crystal; space group; system; method; mean distance to the nearest neighbour [Å]; shortest distance from Ca to its first shell of neighbours [Å]; longest distance from Ca to its first shell of neighbours [Å]
Pd3CaB; P4mm, #99; sheared by +3% between the [001] and [110] axes; r²SCAN; 2.263; 2.874; 3.337